r2SCAN + T-matrix and Boltzmann transport predicts that a vanadium-on-Zn substitution in ZnInGaO4 [R3m, No. 160] (modeled as ordered, net defect charge +1 e, 2S = 2, defects at 1 × 10²⁶ m⁻³, scattering by free carriers omitted) (remark: this method missed its lab check on dopants that give free carriers; the defect's scattering is probably a little low; leaves out scattering by the defect's spin or reorientation; the real, disordered material conducts heat much less well) has a mean phonon-defect scattering rate (0.5 THz) of 0.0017 ns⁻¹, a mean phonon-defect scattering rate (1 THz) of 0.039 ns⁻¹, a mean phonon-defect scattering rate (1.5 THz) of 0.36 ns⁻¹, a mean phonon-defect scattering rate (2 THz) of 1.3 ns⁻¹, a mean phonon-defect scattering rate (3 THz) of 20 ns⁻¹ and a mean phonon-defect scattering rate (4 THz) of 19 ns⁻¹.
HSE06 (partly with r2SCAN force constants) + T-matrix and Boltzmann transport gives Ag on Zn's site in wurtzite ZnO [P63mc] (charge -1, no free-carrier scattering, 1e20 defects/cm³) (remark: the same calculation in r2SCAN missed its lab check on dopants that give free carriers; the defect's scattering is probably a little low; the longest shear waves are probably too slow) a mean phonon-defect scattering rate (0.5 THz) of 0.11 ns⁻¹ and a mean phonon-defect scattering rate (1 THz) of 3.1 ns⁻¹.